Calculated properties

| Formula | Space group | Case | Method | Remark | Result |
|---|---|---|---|---|---|
| Ge₃Si₂C | I4̄m2 | - | PET-MAD-S 1.6 (machine-learned potential) | - | lowest optical-branch frequency at the BZ center (negative for an imaginary mode) 100.1 cm-1 |
| PdZnAgCu | P4mm | - | DFT-PBEsol | - | atomic volume 13.9 A^3/atom |
| Ti₂MoS₅Se | P3m1 | - | r2SCAN+rVV10 | - | lowest optical-branch frequency at the BZ center (negative for an imaginary mode) 30.40 cm-1 |
| Nb4InGa | C2/m | - | AM05 | - | DOS within ~0.2 eV of EF 0.953 states/eV per atom |
| Sr₂CaAg₃ | P4/mmm | - | hybrid DFT (HSE06) | - | calculated energy gap 0.00 eV |
| MgSnO₂ | I4mm | biaxially strained by +1% in the (100) plane | rVV10 | without LO-TO splitting | highest-frequency Γ mode without LO–TO splitting 556 cm-1 |
| SrBaSeTe | R3m | - | DFT-PBEsol | - | hole eff. mass (directional harmonic avg.) 0.406 m₀; modulus of rigidity (Hill average) 22.09 GPa; polycrystalline Young's modulus (Hill) 55.47 GPa; elastic modulus C11 64.75 GPa; elastic modulus C12 20.33 GPa |
| BaMg2S3 | Immm | - | TASK | - | calculated energy gap 3.36 eV |